Formula & System & Theory & Maximum F–Se–O valence angle [°] \\
\hline
gaseous SeOF3 & name: trifluorooxoselenium & ωB97X-D3(BJ) & 108 \\